First-principles data

Formula; Symmetry; Functional; Formation energy [eV/atom]
Ca2PdPt5Al4; No. 65; r²SCAN-L; -1.01